Computed values

formula & symmetry & system & theory & remark & result & experiment \\
\hline
rhombohedral CaSn$_2$As$_2$ & R$\bar{3}$m & start: HSE06 & G0W0 from HSE06 with spin-orbit coupling & - & G0W0 class margin 0.01 eV; E$_{inv}$ (G0W0, negative for inverted bands) 0.01 eV & - \\
Y2TaS5 & Pnnm & - & r²SCAN+rVV10 & - & crystal density 5.42 g/cm^3; signed distance to the hull of all other phases (positive above) 88 meV per atom; cohesive energy E$_c$ 5.93 eV/atom & - \\
X1-Gd$_2$SiO$_5$ & - & - & r²SCAN & - & mean atomic volume 13 Å3/atom & - \\
monoclinic Tl$_2$Cd$_3$Te$_4$ & Pm & no spin & r²SCAN+rVV10 & - & crystal density 6.83 g/cm^3; cohesive energy E$_c$ 2.51 eV/atom & - \\
AcCuO3 & Pm-3m & - & r²SCAN+U & - & maximum local magnetic moment 0.75 Bohr magnetons; volume magnetization μ$_{0M}$ 0.00 T; energy gain of the FM state over the most stable alternative spin configuration -119 meV per magnetic atom & - \\
CuO & I41/acd & - & r²SCAN+U & - & enthalpy of formation -0.8 eV/atom & CuO (C2/c): formation enthalpy -155 kJ/mol, or -0.803 eV/atom (298 K, rounded value given as exercise data) \\
orthorhombic CrOsO$_4$ & Pnc2 & - & r²SCAN+U & - & magnetization M 0.0 μ_B/atom & - \\
orthorhombic Y$_2$Fe$_3$RhGe$_4$ & Ibam & - & r²SCAN & - & enthalpy of formation -0.6 eV/atom & - \\
cubic Fe$_2$VGe & Fm$\bar{3}$m & double counting: fixed, bands: pbesol, kelvin: 600 & PBEsol+DMFT at 600 K with a fixed double counting & - & magnetic-ion PDOS normalized to the total DOS at the poorer DMFT gap edge (0 when the gap is absent or determined by a wide band) 0.00 % & - \\
BaCa2O3 & Pmma & - & r²SCAN & - & computed energy gap 3.1 eV & - \\
triclinic Pd$_2$SnS$_{12}$ & P$\bar{1}$ & - & r²SCAN+rVV10 & - & magnetization M 0.0 μ_B/atom & - \\
tetragonal Li$_2$AgSiO$_4$ & I$\bar{4}$2m & - & r²SCAN & - & enthalpy of formation -2.0 eV/atom & - \\
tetragonal RbAgMoS$_4$ & I$\bar{4}$ & - & HSE06 & - & computed energy gap 2.1 eV & - \\
ZnFeAl2Te6 & P1 & - & r²SCAN+rVV10 & - & maximum local magnetic moment 3.31 Bohr magnetons; volume magnetization μ$_{0M}$ 0.00 T; energy gain of the FM state over the most stable alternative spin configuration -96 meV per magnetic atom & - \\
BaZnTi2N4 & P213 & - & r²SCAN & - & computed energy gap 2.5 eV & - \\
MnIrAl & P4/mmm & (113) surface & r²SCAN & - & surface energy σ 1.8 J m-2 & - \\
Ba2CuZrN3 & P4/mmm & - & r²SCAN & - & mean atomic volume 19 Å3/atom & - \\
beta-PbO & - & - & r²SCAN+rVV10 & - & enthalpy of formation -1.3 eV/atom & formation enthalpy -217.3 kJ/mol (massicot (yellow), 298.15 K) \\
cubic La$_3$AgO$_5$ & I4$_1$32 & - & r²SCAN & - & magnetization M 0.0 μ_B/atom & - \\
cubic Pr$_2$IrPt$_3$ & P4$_3$32 & - & r²SCAN & - & crystal density 15.10 g/cm^3; signed distance to the hull of all other phases (positive above) 6 meV per atom; density of states at the Fermi energy 0.80 per eV per atom & - \\
trigonal CaSc$_2$C$_2$ & P$\bar{3}$m1 & - & the learned potential PET-MAD, at its own relaxed structure and not DFT's & - & equilibrium volume predicted by a machine-learned interatomic potential 16.77 Å3/atom; formation energy ΔE$_f$ with structures relaxed and evaluated by a machine-learned interatomic potential -0.306 eV/atom; ΔE$_{MLIP}$ vs. competing phases (all phases MLIP-relaxed) 204 meV per atom & - \\
monoclinic GaAsSe & Pm & - & r²SCAN & - & rigidity modulus 21 GPa; modulus of elasticity in tension 51 GPa & - \\
CoNi2Ge2 & P21/m & - & r²SCAN & the magnetic order is undecided & magnetization M 0.4 μ_B/atom & - \\
murdochite-type PbCu$_6$O$_8$ & - & - & r²SCAN+U & - & energy lowering from the trial's own spin structure to the most stable one found, whether collinear or non-collinear 0.0 meV per magnetic atom; non-collinear energy gain ΔE at fixed cell and atomic positions 0.0 meV per magnetic atom; noncollinear stabilization energy relative to the most stable collinear configuration 0.0 meV per magnetic atom; stabilisation energy of non-coplanar magnetic order with respect to the lowest-energy planar or collinear order 0.0 meV per magnetic atom; stabilisation of the most favourable collinear or non-collinear magnetic structure with respect to FM 52 meV per magnetic atom; magnetisation with non-collinear order allowed 0.00 T & - \\